Calculated properties

- TiRuAgAl (space group I-4m2): PET-OMAD-S (machine-learned potential) bulk modulus 160 GPa
- Mg3BN3 (magnesium boron nitride) (space group P4/mmm): DFT (PBEsol) bulk modulus 119 GPa
- CdS (cadmium sulfide) (space group P42/mnm): DFT (PBEsol) bulk modulus 56 GPa [expt.: CdS (hexagonal, P63mc): bulk modulus 61.4 GPa (single crystal, 293 K, Reuss value from single-crystal elastic constants)]
- Sc5N4 (space group R-3m): PET-OMAD-S (machine-learned potential) bulk modulus 151 GPa
- KAgSe (space group P4/nmm): DFT (PBEsol) bulk modulus 31 GPa
- Zr3CoNi2Al3 (space group P-62m): SevenNet-0 (machine-learned potential) bulk modulus 118 GPa
- Hg2Zn3S4Se (space group Cm): PET-MAD-S 1.6+D3(BJ) (machine-learned potential) bulk modulus 66 GPa
- Zn2CuAg (space group Imma): SevenNet-0 (machine-learned potential) bulk modulus 93 GPa